Simulation summary

DFT-PBEsol run on BIn2NP2 (#156), Ge_{B}, 1 in every 4 substituted finished: unit-cell edge length a = 3.687 angstrom, unit-cell parameter c = 9.175 angstrom, avg. dopant–NN distance = 1.916 angstrom, ΔV/V (per-atom volumes) = 4.688 %
DFT-HSE06 run on BeS2Zn (#33), V_{Be}⁰, 32 atoms per supercell finished: theoretical largest eigenvalue gap in the neighborhood of the Fermi level = 3.996 eV, theoretical occupied-unoccupied gap = 0.000 eV, total magnetization of the cell = 2 Bohr magnetons, maximum local spin moment = 0.317 Bohr magnetons
DFT-r2SCAN run on InSTi2 (#160), (11-20)-oriented surface, 6.7 Å thick (remark: doubtful: it includes the strain energy of another functional's geometry) finished: surface energy σ = 1.20 J m-2
DFT-r2SCAN run on Sc3Ru2Ni (P4/mmm), (110) surface, 9.0 Å film finished: mean distance to the closest neighbouring atom = 2.660 angstrom, slab thickness d between the centres of the outermost atoms = 6.772 angstrom, closest atom–atom distance = 2.580 angstrom
r2SCAN+rVV10 run on Be17Zr2 (#166), Ti_{Zr}, 1 in every 4 substituted finished: substitution energy E_sub = 0.58 eV
LAK run on Pb2SnS2Te (P-3m1), neutral Sn-on-Pb antisite, 24-atom cell, from the pure elements finished: defect formation enthalpy ΔH_f = 0.00 eV
DFT-r2SCAN run on Bi4Ti (#15), Sc_{Ti}, 1 in every 6 substituted finished: average DOS within approximately ±0.4 eV of the Fermi level = 0.643 states/eV per atom
DFT-r2SCAN run on Cd3MgSe3Te (#156), (11-20)-oriented surface, 10.9 Å thick finished: electron affinity χ = 3.94 eV
HSEsol run on GeTi2 (#129), (101)-oriented surface, 9.7 Å thick (remark: doubtful: it includes the strain energy of another functional's geometry) finished: surface energy σ = 2.55 J m-2
HISS run on GaInSe3 (#9), (010)-oriented surface, 17.9 Å thick (remark: doubtful: it includes the strain energy of another functional's geometry) finished: surface energy σ = 0.33 J m-2
PBEsol+D3 run on Cu2Te (Cmcm), neutral Cu vacancy (10-fold site), 36-atom cell finished: average DOS within approximately ±0.4 eV of the Fermi level = 0.403 states/eV per atom
SG4 run on Pb2GeBr6 (P-31m), sheet, 2 layers finished: electron affinity χ = 3.99 eV